First-principles data

compound, system, theory, remark, LTC at 300 K with the defect modelled solely by its mass difference ΔM [W m-1 K-1], "κL (300 K, defect IFC perturbation only) [W m-1 K-1]"
β-silicon carbide, "tin at the silicon position, N_defect = 1E+20 cm-3, zero defect charge", PBEsol (partly with r²SCAN force constants) + T-matrix and Boltzmann transport, "the same calculation in r2SCAN missed its lab check; may not be converged in the phonon mesh; from a small supercell, whose images affect the defect strongly", 194, 377